Calculated properties

| Crystal | System | Method | Remark | Result |
|---|---|---|---|---|
| amorphous InGaZnO4 of low density (5.24 g/cm³) | O atom (neighbours Ga at 1.86 Å (which has 4 O), Ga at 2.02 Å (5 O), In at 2.24 Å (6 O), In at 2.37 Å (5 O); 3.37 Å from the defect) at an O vacancy (charge 0; the missing O was bonded to 2 Ga and 1 Zn; nearest metals Zn at 1.5 Å, Ga at 1.5 Å, Ga at 2.6 Å, In at 3.3 Å and In at 3.8 Å) | LAK with a full core hole on r2SCAN geometries | such values missed their lab check; a learned potential made the glass; includes a lasting rearrangement of the glass | chemical shift of the O K absorption edge onset vs. the same atom with the defect absent -0.35 eV; O K-edge NEXAFS centroid shift referenced to the same atom without the defect 0.33 eV |
| amorphous In-Zn-O with In:Zn = 2:1 | hydroxyl's O at interstitial H (charge +1) | LAK with a full core hole on r2SCAN geometries | such values missed their lab check; a learned potential made the glass; some sites aren't minima in HSE06; some sites include a lasting rearrangement of the glass | O K-edge onset shift relative to the same atom without the defect, averaged over 32 sites 1.93 eV; shift in the O K-edge onset energy relative to the same atom in the defect-free structure, lowest value among 32 sites 0.86 eV; O K-edge XANES onset shift vs. the same atom without the defect (max of 32 sites) 2.45 eV; 1σ scatter of the energy shift of the O K-edge XAS onset over 32 sites 0.34 eV; site-matched ΔE0 of the O K edge onset relative to the pristine host, averaged over 5 sites bonded to 2 In 1.82 eV; O K-edge onset shift relative to the same atom without the defect, averaged over the 10 sites bonded to 2 In and 1 Zn 2.00 eV |
| amorphous Ga-Zn-O with Ga:Zn = 2:1 | O atom (of those within 4 Å) whose 1s level changes most at an O vacancy (charge +2) | r2SCAN with a full core hole | such values missed their lab check; a learned potential made the glass; some sites include a lasting rearrangement of the glass | site-matched ΔE0 of the O K edge onset relative to the pristine host, averaged over 9 sites bonded to 3 Ga 0.28 eV; O K-edge onset shift relative to the same atom without the defect, averaged over the 3 sites bonded to 3 Ga and 1 Zn -0.50 eV; O K-edge onset shift relative to the same atom without the defect, averaged over the 3 sites bonded to 1 Ga and 3 Zn 0.07 eV; site-averaged oxygen K-edge X-ray absorption centroid shift (34 sites, each referenced to the same atom without the defect) -0.15 eV; O K-edge absorption centroid shift relative to the same atom without the defect, minimum over 34 sites -0.96 eV; O K-edge XANES centroid shift vs. the same atom without the defect (max of 34 sites) 0.59 eV |
| amorphous Ga-Zn-O with Ga:Zn = 5:1 | O atom (of a hydroxyl; neighbours Ga at 1.90 Å (which has 4 O), Ga at 2.04 Å (5 O); H at 0.982 Å; 0.98 Å from the defect) at interstitial H (charge +1; as a hydroxyl; nearest metals Ga at 2.3 Å, Ga at 2.4 Å, Ga at 2.6 Å, Zn at 2.6 Å and Ga at 3.1 Å) | LAK with a full core hole on r2SCAN geometries | such values missed their lab check; a learned potential made the glass | chemical shift of the O K absorption edge onset vs. the same atom with the defect absent 1.63 eV; O K-edge NEXAFS centroid shift referenced to the same atom without the defect 0.82 eV |
| amorphous oxide with a metal composition of In:Ga:Zn = 10:1:1 | O atom (of a hydroxyl; neighbours In at 2.15 Å (which has 5 O), In at 2.16 Å (5 O), In at 2.33 Å (6 O); H at 0.968 Å; 0.97 Å from the defect) at interstitial H (charge +1; as a hydroxyl; nearest metals In at 2.7 Å, In at 2.7 Å, In at 2.9 Å, Zn at 3.1 Å and In at 3.1 Å) | r2SCAN with a full core hole | such values missed their lab check; a learned potential made the glass | chemical shift of the O K absorption edge onset vs. the same atom with the defect absent 2.36 eV; O K-edge NEXAFS centroid shift referenced to the same atom without the defect 0.95 eV |
| amorphous oxide with a metal composition of In:Ga:Zn = 3:2:1 | O atom (neighbours Ga at 1.92 Å (which has 4 O), Ga at 1.96 Å (4 O), Ga at 1.97 Å (4 O), In at 2.45 Å (6 O); 2.22 Å from the defect) at an O vacancy (charge +2; the missing O was bonded to 1 In and 2 Ga; nearest metals Ga at 1.9 Å, Ga at 2.1 Å, In at 2.1 Å, In at 3.3 Å and Ga at 3.5 Å) | r2SCAN with half a core hole | such values missed their lab check; a learned potential made the glass; includes a lasting rearrangement of the glass | chemical shift of the O K absorption edge onset vs. the same atom with the defect absent 0.39 eV; O K-edge NEXAFS centroid shift referenced to the same atom without the defect -0.09 eV |
| amorphous Ga-Zn-O with Ga:Zn = 1:2 | O atom (neighbours Ga at 1.86 Å (which has 4 O), Ga at 1.91 Å (3 O), Zn at 1.99 Å (4 O); 2.02 Å from the defect) at an O vacancy (charge 0; the missing O was bonded to 1 Ga and 3 Zn; nearest metals Ga at 1.4 Å, Zn at 2.0 Å, Zn at 2.4 Å, Zn at 2.5 Å and Ga at 3.4 Å) | r2SCAN with a full core hole | such values missed their lab check; a learned potential made the glass; includes a lasting rearrangement of the glass | chemical shift of the O K absorption edge onset vs. the same atom with the defect absent -0.65 eV; O K-edge NEXAFS centroid shift referenced to the same atom without the defect -0.27 eV |
| amorphous oxide with a metal composition of In:Ga:Zn = 1:3:2 | O atom (of a hydroxyl; neighbours Ga at 1.91 Å (which has 4 O), Zn at 2.02 Å (4 O), In at 2.53 Å (5 O); H at 0.975 Å; 0.98 Å from the defect) at interstitial H (charge +1; as a hydroxyl; nearest metals Ga at 2.4 Å, Zn at 2.5 Å, Ga at 2.9 Å, In at 3.0 Å and In at 3.0 Å) | r2SCAN with a full core hole | such values missed their lab check; a learned potential made the glass | chemical shift of the O K absorption edge onset vs. the same atom with the defect absent 2.39 eV; O K-edge NEXAFS centroid shift referenced to the same atom without the defect 0.79 eV |
| amorphous In-Zn-O with In:Zn = 1:2 | O atom (of a hydroxyl; neighbours Zn at 1.95 Å (which has 4 O), Zn at 1.99 Å (4 O), Zn at 2.04 Å (4 O); H at 1.030 Å; 1.03 Å from the defect) at interstitial H (charge +1; as a hydroxyl; nearest metals Zn at 2.4 Å, Zn at 2.6 Å, Zn at 2.6 Å, Zn at 2.6 Å and Zn at 2.7 Å) | r2SCAN with a full core hole | such values missed their lab check; a learned potential made the glass; the structure isn't a minimum in HSE06 | chemical shift of the O K absorption edge onset vs. the same atom with the defect absent 1.25 eV; O K-edge NEXAFS centroid shift referenced to the same atom without the defect 1.17 eV |
| amorphous In-Ga-Zn oxide (In:Ga:Zn = 4:2:3) | O atom (of a hydroxyl; neighbours Ga at 1.89 Å (which has 5 O), Zn at 1.93 Å (4 O); H at 0.995 Å; 0.99 Å from the defect) at interstitial H (charge +1; as a hydroxyl; nearest metals Ga at 2.3 Å, Zn at 2.4 Å, Ga at 2.8 Å, In at 3.1 Å and Zn at 3.2 Å) | r2SCAN with a full core hole | such values missed their lab check; a learned potential made the glass | chemical shift of the O K absorption edge onset vs. the same atom with the defect absent 1.30 eV; O K-edge NEXAFS centroid shift referenced to the same atom without the defect 0.70 eV |
| amorphous In-Ga-O with In:Ga = 1:2 | O atom (neighbours Ga at 1.91 Å (which has 5 O), Ga at 1.93 Å (4 O), In at 2.21 Å (6 O), In at 2.35 Å (5 O); 2.06 Å from the defect) at an O vacancy (charge +2; the missing O was bonded to 1 In and 2 Ga; nearest metals In at 1.9 Å, Ga at 2.0 Å, Ga at 2.1 Å, In at 3.3 Å and In at 3.4 Å) | r2SCAN with a full core hole | such values missed their lab check; a learned potential made the glass; includes a lasting rearrangement of the glass | chemical shift of the O K absorption edge onset vs. the same atom with the defect absent 0.13 eV; O K-edge NEXAFS centroid shift referenced to the same atom without the defect -0.91 eV |
| amorphous oxide with a metal composition of In:Ga:Zn = 3:1:1 | O atom (neighbours Ga at 2.04 Å (which has 5 O), In at 2.14 Å (5 O), Zn at 2.18 Å (4 O), In at 2.29 Å (6 O); 2.96 Å from the defect) at an O vacancy (charge +2; the missing O was bonded to 4 In; nearest metals In at 2.2 Å, In at 2.6 Å, In at 2.7 Å, In at 3.1 Å and In at 3.6 Å) | r2SCAN with a full core hole | such values missed their lab check; a learned potential made the glass | chemical shift of the O K absorption edge onset vs. the same atom with the defect absent -0.12 eV; O K-edge NEXAFS centroid shift referenced to the same atom without the defect -0.33 eV |
| amorphous In-Ga oxide (In:Ga = 1:1) | O atom (neighbours In at 2.08 Å (which has 5 O), In at 2.10 Å (6 O), In at 2.13 Å (5 O); 2.38 Å from the defect) at an O vacancy (charge +2; the missing O was bonded to 3 In and 1 Ga; nearest metals In at 2.1 Å, Ga at 2.2 Å, In at 2.3 Å, In at 2.6 Å and Ga at 3.4 Å) | r2SCAN with a full core hole | such values missed their lab check; a learned potential made the glass | chemical shift of the O K absorption edge onset vs. the same atom with the defect absent -0.48 eV; O K-edge NEXAFS centroid shift referenced to the same atom without the defect 0.28 eV |
| amorphous oxide with a metal composition of In:Ga:Zn = 1:1:2 | O atom (neighbours Zn at 1.87 Å (which has 3 O), Zn at 1.96 Å (4 O), Zn at 1.97 Å (5 O), In at 2.26 Å (5 O); 2.96 Å from the defect) at an O vacancy (charge +2; the missing O was bonded to 1 Ga and 2 Zn; nearest metals Zn at 2.4 Å, Zn at 2.5 Å, Ga at 3.0 Å, Zn at 3.1 Å and Ga at 3.3 Å) | r2SCAN with half a core hole | such values missed their lab check; a learned potential made the glass | chemical shift of the O K absorption edge onset vs. the same atom with the defect absent -0.54 eV; O K-edge NEXAFS centroid shift referenced to the same atom without the defect 0.06 eV |
| amorphous Ga2O3 | O atom (of those within 4 Å) whose 1s level changes most at an O vacancy (charge +2) | r2SCAN with half a core hole | such values missed their lab check; a learned potential made the glass; some sites aren't minima in HSE06; some sites include a lasting rearrangement of the glass | O K-edge onset shift relative to the same atom without the defect, averaged over 39 sites -0.06 eV; shift in the O K-edge onset energy relative to the same atom in the defect-free structure, lowest value among 39 sites -2.34 eV; O K-edge XANES onset shift vs. the same atom without the defect (max of 39 sites) 0.92 eV; 1σ scatter of the energy shift of the O K-edge XAS onset over 39 sites 0.59 eV; site-matched ΔE0 of the O K edge onset relative to the pristine host, averaged over 34 sites bonded to 3 Ga 0.07 eV; site-matched ΔE0 of the O K edge onset relative to the pristine host, averaged over 3 sites bonded to 4 Ga -0.45 eV |
| amorphous In-Ga-Zn oxide (In:Ga:Zn = 5:1:3) | O atom (neighbours Zn at 1.90 Å (which has 4 O), In at 2.07 Å (5 O), In at 2.11 Å (5 O); 2.89 Å from the defect) at an O vacancy (charge +2; the missing O was bonded to 3 In and 1 Zn; nearest metals Zn at 2.1 Å, In at 2.5 Å, In at 2.6 Å, In at 2.8 Å and Zn at 3.1 Å) | r2SCAN with half a core hole | such values missed their lab check; a learned potential made the glass; includes a lasting rearrangement of the glass | chemical shift of the O K absorption edge onset vs. the same atom with the defect absent -0.65 eV; O K-edge NEXAFS centroid shift referenced to the same atom without the defect 0.13 eV |